First-principles data

| Formula | Space group | System | Functional | Remark | Result |
|---|---|---|---|---|---|
| LiIBr2 | P63/mmc | +2% uniaxial strain along [1-100], other dimensions held | DFT (r2SCAN) | - | strain energy per atom 0.821 meV per atom; stress along the uniaxial loading direction (positive for tension) 0.404 GPa |
| CsKIn2O2 | Cm | +1.2% shear strain between [001] and [010] | optB88-vdW | - | strain energy per atom 0.215 meV per atom; τ 0.214 GPa |
| ordered Sn$_{0.0625}$Ge$_{0.75}$Si$_{0.1875}$ | P3m1, no. 156 | +1.5% (0001) biaxial strain | DFT (LDA) | - | strain energy per atom 5.366 meV per atom; average in-plane stress (σ$_{xx}$ + σ$_{yy}$)/2 (tensile > 0) 2.533 GPa |
| CaV2O6 | C2/m | -4.5% biaxial strain in the (001) plane | DFT (PBEsol) | doubtful: two programs disagree under PBEsol | strain energy per atom 13.71 meV per atom; average in-plane stress (σ$_{xx}$ + σ$_{yy}$)/2 (tensile > 0) -3.185 GPa |
| BaWSe$_4$ | I4$_1$/amd, no. 141 | -1% (001) biaxial strain | PET-OMat-S+D3(BJ) (machine-learned potential) | - | strain energy per atom 1.111 meV per atom; average in-plane stress (σ$_{xx}$ + σ$_{yy}$)/2 (tensile > 0) -0.519 GPa |
| SrTiO3 | R-3 | +3% biaxial strain in the (10-10) plane, other dimensions held | DFT (r2SCAN) | - | strain energy per atom 19.79 meV per atom; average in-plane stress (σ$_{xx}$ + σ$_{yy}$)/2 (tensile > 0) 7.449 GPa |
| hexagonal La2O3 | P-3m1 | +1.5% uniaxial strain along [1-100] | mBEEF | - | strain energy per atom 0.433 meV per atom; stress along the uniaxial loading direction (positive for tension) 0.745 GPa |
| Pb$_7$Sn$_3$ | C2/m, no. 12 | -1% (001) biaxial strain | PET-OMAD-S (machine-learned potential) | - | strain energy per atom 0.785 meV per atom; average in-plane stress (σ$_{xx}$ + σ$_{yy}$)/2 (tensile > 0) -0.432 GPa |
| ordered In$_{0.5}$Ga$_{0.5}$S$_{0.25}$Te$_{0.75}$ | P3m1, no. 156 | -3% (0001) biaxial strain | rVV10 | - | strain energy per atom 13.30 meV per atom; average in-plane stress (σ$_{xx}$ + σ$_{yy}$)/2 (tensile > 0) -2.369 GPa |
| scheelite scandium orthovanadate | - | -1.5% (001) biaxial strain | MS-B86bl | - | strain energy per atom 5.763 meV per atom; average in-plane stress (σ$_{xx}$ + σ$_{yy}$)/2 (tensile > 0) -5.313 GPa |
| CuZn$_3$Te$_4$ | P-43m, no. 215 | +2% (110) biaxial strain | DFT (r2SCAN) | - | strain energy per atom 5.060 meV per atom; average in-plane stress (σ$_{xx}$ + σ$_{yy}$)/2 (tensile > 0) 1.457 GPa |
| SrRu$_2$O$_6$ | P-31m, no. 162 | -1.5% (0001) biaxial strain | hybrid DFT (HSE06) | - | strain energy per atom 5.563 meV per atom; average in-plane stress (σ$_{xx}$ + σ$_{yy}$)/2 (tensile > 0) -4.108 GPa |